Calculated properties

[PBEsol] FeIrPt6 (I4/mmm), (100) surface, 5.8 Å film: mean density of states in a window of roughly ±0.2 eV centred on E_F = 1.370 states/eV per atom, spin polarization P close to the Fermi level = 11.35 %, highest spin magnetic moment among all atomic sites = 3.280 μ_B
[HSE06] (0 1 0)-oriented laurionite-type SrHOI surface, 6.3 Å thick: theoretical E_gap = 4.2 eV
[HSE06+D3(BJ)] tantalum disulfide (TaS2) (R-3m, #166): mean density of states in a window of roughly ±0.4 eV centred on E_F = 0.364 states/eV per atom
[rVV10] Mo3NbS4Se4 (P-6m2, #187): c33 = 57.75 GPa, c44 = 12.07 GPa, Poisson's ratio (Voigt–Reuss–Hill average) = 0.262
[LDA] Ca2Cu3Ge (P63/mmc), neutral Ca vacancy, 36-atom cell: mean density of states in a window of roughly ±0.4 eV centred on E_F = 0.378 states/eV per atom
[r2SCAN] (1 0 1)-oriented Ru2Ti3 surface (P4/mmm, #123), 6.0 Å thick: mean density of states in a window of roughly ±0.2 eV centred on E_F = 0.843 states/eV per atom
[HSE06] TiHf2GeO8 (P2, #3), neutral point defect V_Hf (site 2 of 2), calculated in a cell of 36 atoms (remark: doubtful: two programs disagree under PBEsol): theoretical HOMO-LUMO gap = 2.156 eV, net spin magnetisation per cell = 4 μ_B
[r2SCAN] CrEuO3, film with its surfaces parallel to the (001) planes, film thickness ~8 Å (remark: not the ground state): net magnetization = 1.8 μB/atom
[HSE06] (1 0 1)-oriented CrNb4Si3 surface (I4/mcm, #140), 8.8 Å thick (remark: doubtful: it includes the strain energy of another functional's geometry): specific surface energy = 2.5 J m⁻²
[HSE06] platinum digermanide (PtGe2) (Pnnm, #58), (1 1 0) slab, 8.5 Å thick: electron work function = 4.3 eV
[vdW-DF-cx] W2Se3Te (P3m1, #156), point defect Sb_Te (site 2 of 2), 16.7% Sb substitution: theoretical max. energy gap near E_F = 0.795 eV, theoretical HOMO-LUMO gap = 0.000 eV
[PBEsol] Ru2TaTi3 (P4/mmm, #123): bulk modulus B = 201 GPa